With transition-state theory on ωB97M-V//r²SCAN+rVV10, we obtain for the reaction MoOF4 → MoOF3* + F* at a full inhibitor layer of (dimethylamino)trimethylsilane (bound by SiMe3(NMe2) + H* → SiC3H9* + C2H7N; 2.8 per nm²), less one molecule per cell, on amorphous SiO2 surface bearing 4.1 OH groups per nm² (1.45 nm² cell, gas at 10 Pa) (remark: not checked against measurements; an unconfirmed saddle; one patch of a glass that a learned potential made; the product can fall back, so it assumes a further step that takes 1 s; the slab has a lower form; with estimated vibrations) a base-10 logarithm of the per-site net rate in s⁻¹ at 250 °C, assuming no competing reactions of -6.3, a base-10 logarithm of the per-site net rate in s⁻¹ at 400 °C, assuming no competing reactions of -8.1 and a base-10 logarithm of the per-site net rate in s⁻¹ at 550 °C, assuming no competing reactions of -9.1.